Simulation summary

| Formula | Space group | System | Theory | Isomeric shift of Sn referred to CaSnO$_{3}$ or SnO$_{2}$ [mm/s] | Quadrupole splitting ΔE$_{Q}$ of Sn [mm/s] | V$_{zz}$(Sn) [×10²¹ V/m²] | Quadrupole asymmetry parameter for tin |
|---|---|---|---|---|---|---|---|
| Mg2Ga4Sn | P-1 | 119Sn Mössbauer spectrum | DFT (r2SCAN) | 2.44 | 0.74 | -8.00 | 0.85 |